{"compound": "Co4Ni8Zn3Ga", "space_group": "Pm-3m", "method": "r²SCAN", "G [GPa]": 51, "modulus of elasticity in tension [GPa]": 140}
{"compound": "WFe2Zn", "space_group": "Fm-3m", "method": "r²SCAN", "G [GPa]": 101, "modulus of elasticity in tension [GPa]": 255}
{"compound": "aluminum niobium oxide AlNb₄O₁₀", "space_group": "P4₂/mnm", "method": "r²SCAN", "G [GPa]": 107, "modulus of elasticity in tension [GPa]": 280}
{"compound": "intermetallic Co₂PdZn₂", "space_group": "I4/mmm", "method": "r²SCAN", "G [GPa]": 64, "modulus of elasticity in tension [GPa]": 169}
{"compound": "copper palladium oxide Cu₃PdO₃", "space_group": "P4₁22", "method": "r2SCAN+U+rVV10", "G [GPa]": 19, "modulus of elasticity in tension [GPa]": 56}
{"compound": "intermetallic Ca₂In₅Bi", "space_group": "Pbam", "method": "r²SCAN", "G [GPa]": 16, "modulus of elasticity in tension [GPa]": 42}
{"compound": "Si₂ON₂", "space_group": "Cmc2₁", "method": "r²SCAN", "G [GPa]": 102, "modulus of elasticity in tension [GPa]": 244, "experimental value": "shear modulus 92 GPa (ceramic, hot-pressed), Young's modulus 220 GPa (ceramic, hot-pressed)"}
{"compound": "zirconium iron silicide ZrFe₄Si₂", "space_group": "Pnnm", "method": "r²SCAN", "G [GPa]": 76, "modulus of elasticity in tension [GPa]": 194}
{"compound": "Lu₄Cu₄Mn₃FeSc₄O₂₀", "space_group": "P1", "method": "r2SCAN+U", "G [GPa]": 50, "modulus of elasticity in tension [GPa]": 135}
{"compound": "magnesium indium sulfide MgIn₂S₄", "space_group": "Imma", "method": "r²SCAN", "G [GPa]": 29, "modulus of elasticity in tension [GPa]": 78}
{"compound": "vanadium nickel copper silicide V₂NiCuSi₂", "space_group": "Pmn2₁", "method": "r²SCAN", "G [GPa]": 88, "modulus of elasticity in tension [GPa]": 222}
{"compound": "Ba3Mn4Zn3As4Te4", "space_group": "I-4m2", "method": "r2SCAN+rVV10", "G [GPa]": 26, "modulus of elasticity in tension [GPa]": 67}
{"compound": "lutetium magnesium zirconium nitride Lu₃MgZrN₅", "space_group": "Cm", "method": "r²SCAN", "G [GPa]": 140, "modulus of elasticity in tension [GPa]": 335}
{"compound": "orthorhombic LaInO₃", "method": "r²SCAN", "G [GPa]": 63, "modulus of elasticity in tension [GPa]": 167}
{"compound": "titanium carbide Ti₈C", "space_group": "Fm3̄m", "method": "r²SCAN", "G [GPa]": 53, "modulus of elasticity in tension [GPa]": 139}
{"compound": "Ga2Te3", "space_group": "Imm2", "method": "r²SCAN", "G [GPa]": 17, "modulus of elasticity in tension [GPa]": 42}
{"compound": "iron germanide FeGe", "space_group": "Cmcm", "method": "r²SCAN", "G [GPa]": 51, "modulus of elasticity in tension [GPa]": 132}
{"compound": "anatase-type ZrO₂", "method": "r²SCAN", "G [GPa]": 40, "experimental value": "ZrO2 (phase not stated): shear modulus 95 GPa (ceramic, 298 K, dense, CaO-stabilised)"}
{"compound": "HgCdGeSiP4", "space_group": "I-4", "method": "r2SCAN+rVV10", "G [GPa]": 41, "modulus of elasticity in tension [GPa]": 106}
{"compound": "indium chromium oxide In₂Cr₂O₇", "space_group": "Cc", "method": "r²SCAN", "G [GPa]": 69, "modulus of elasticity in tension [GPa]": 184}
{"compound": "tungsten rhenium carbide W₂Re₁₀C₇", "space_group": "P6̄m2", "method": "r²SCAN", "G [GPa]": 285, "modulus of elasticity in tension [GPa]": 698}
{"compound": "tetragonal FeCr₂O₄", "method": "r2SCAN+U", "G [GPa]": 71, "modulus of elasticity in tension [GPa]": 190, "experimental value": "FeCr2O4 (chromite, spinel, Fd-3m): shear modulus 104.9 GPa (single crystal, 298 K)"}
{"compound": "scandium zirconium oxide Sc₃ZrO₆", "space_group": "P2₁/m", "method": "r²SCAN", "G [GPa]": 95, "modulus of elasticity in tension [GPa]": 246}
{"compound": "MgZr₃O₄N₂", "space_group": "P1", "method": "r²SCAN", "G [GPa]": 82, "modulus of elasticity in tension [GPa]": 213}